Computed values

With PBEsol, we obtain for a neutral In-on-Y antisite defect (In_Y) (13-fold site) in In2RuY6 [P-62m] (54-atom cell, μ_i = μ_i(pure element)) a formation enthalpy of -0.1 eV.
With SCAN, we obtain for a neutral As monovacancy (V_As) (site 2 of 3) in Al6PAs3Sb2 [Pm] (periodic cell with 24 atoms) (remark: doubtful) a net spin magnetisation per cell of 0.333 Bohr magnetons and a maximum local spin moment of 0.030 Bohr magnetons.
With r²SCAN, we obtain for Cu3PtNiSc3 [P-62c] a calculated bandgap energy of 0.0 eV.
Calculations on Ge3Si [Pmmn] with r²SCAN yield a calculated largest spacing between adjacent energy levels near the Fermi level of 0.577 eV and a calculated energy of the lowest unoccupied state relative to the highest occupied state of 0.577 eV.
With LDA, we obtain for a substitutional F atom (F_Si) (site 2 of 3) in open-framework Si (Si24) (on 1 of 36 sublattice sites) (remark: doubtful: it includes the strain energy of another functional's geometry) a ΔE_sub of -1.3 eV.
Calculations on the (100) NiYSiN surface [P4/nmm] (3.6 Å thick film) with PBEsol yield a density of states within about 0.2 eV of the Fermi energy of 0.288 states/eV per atom.
Calculations on a neutral Ge-on-Ga antisite (site 3 of 3) in Ba2ZnGa4Ge3 [P-4m2] (30-atom cell, from the pure elements) with r²SCAN yield a formation enthalpy of 0.3 eV.
With HSE06, we obtain for P substituting for Se (site 1 of 2) in NbWS3Se [P3m1] (12.5% P) (remark: doubtful: the cells may differ in a second way, such as a distortion that only some of them made, so their differences needn't come from the stated change) a density of states within about 0.4 eV of the Fermi energy of 0.341 states/eV per atom.
With PBEsol, we obtain for ScAlGe [Cmcm] a density of states within about 0.2 eV of the Fermi energy of 0.308 states/eV per atom.
Calculations on Nb4B7C [P-6m2] with PBEsol yield a S-wave velocity of the polycrystalline material of 5.581 km s⁻¹ and a Θ_D (elastic) of 866.0 K.
Calculations on Sc12FeAl3 [P4/mmm] with PBEsol yield a unit-cell parameter a of 4.360 Å and a c-axis length of 17.29 Å.
With MACE-MPA-0+D3(BJ) (machine-learned potential), we obtain for AlGaIn3Sb5 [Imm2] a ΔH_f of -0.1 eV/atom.
Calculations on Bi2Mg2NaK [P4mm] with LDA yield a V/N of 30 Å^3/atom.
Calculations on Cd at the Al position (Cd_Al) (12-fold site) in G-phase Al16Ni7Ti6 (on 1 of 16 sublattice sites) with BEEF-vdW yield a ΔE_sub of 1.9 eV.
Calculations on the (100) surface of BaSO4 [Pnma] (4.4 Å film) with HSE12+SOC yield an EA of 1.1 eV.
Calculations on InAgSO [P2/m] with PBEsol yield an average distance between O and its 4 nearest neighbours of 2.323 Å and an average distance between S and its 4 nearest neighbours of 2.560 Å.
Calculations on Ge at the Zn position (Ge_Zn) (6-fold site) in ordered inverse spinel TiZn2O4 (on 1 of 8 sublattice sites) with PBEsol yield a calculated largest spacing between adjacent energy levels near the Fermi level of 1.235 eV and a calculated energy of the lowest unoccupied state relative to the highest occupied state of 0.233 eV. Experimentally, undoped TiZn2O4 (cubic inverse spinel, Fd-3m) has an optical gap of 3.56 eV (direct Tauc plot, phase assigned within multiphase powder, diffuse reflectance Tauc plot).
With vdW-DF2, we obtain for Al8GaInN4P6 [Cm] a ΔH_f of -0.7 eV/atom.
Calculations on the (11-20) CuRu surface [P-6m2] (6.5 Å thick film) with MACE-MPA-0 (machine-learned potential) yield a surface formation energy of 2.0 J/m^2.
With HSE06, we obtain for ordered CdSe0.25Te0.75 [Amm2] a V/N of 34 Å^3/atom.
With r²SCAN, we obtain for the (110) Rb2SiF6 surface [Fm-3m] (5.9 Å thick film) an E_vac − E_VBM of 8.5 eV.
Calculations on Ga substituting for Zn in LaZnC [C2/m] (1 in 8) with HSE06 (remark: doubtful: it includes the strain energy of another functional's geometry) yield a ΔE_sub of -0.8 eV.
With r²SCAN, we obtain for a (100)-cut slab of SnInAu2Ba (thickness of about 9 Å, with substitution of the outermost Au by Ag) (remark: doubtful) a density of states within about 0.2 eV of the Fermi energy of 0.428 states/eV per atom.
Calculations on a neutral I-on-Br antisite defect (I_Br) in ordered AuBr0.5I0.5 [Cmme] (periodic cell with 32 atoms) with HSE06+D3(BJ) yield a calculated largest spacing between adjacent energy levels near the Fermi level of 2.227 eV and a calculated energy of the lowest unoccupied state relative to the highest occupied state of 2.227 eV.